Computed values

Crystal, Symmetry, Theory, Result
Ag5Pd3, Cmmm, r²SCAN, mass density 10.94 g cm⁻³; E_hull (compound itself excluded from the hull) 4 meV per atom; atomisation energy per atom 3.40 eV atom⁻¹; density of states at the Fermi energy 0.28 per eV per atom
CuPd3La4, Pmm2, LDA, mass density 8.23 g cm⁻³; E_hull (compound itself excluded from the hull) 13 meV per atom; density of states at the Fermi energy 0.89 per eV per atom
Cu2Pt3Sm, P6/mmm, r²SCAN, mass density 14.13 g cm⁻³; E_hull (compound itself excluded from the hull) 5 meV per atom; density of states at the Fermi energy 0.47 per eV per atom
WMnYKO6, P2_1, r2SCAN+U, mass density 6.11 g cm⁻³; E_hull (compound itself excluded from the hull) 12 meV per atom